Sc2InAlGaN5 [Cm]; r²SCAN+D3(BJ)-ATM (remark: doubtful: it includes the strain energy of another functional's geometry); energy of mixing from Sc2InAl2N5 and Sc2InGa2N5 in the C2/m structure: 1.993 meV/atom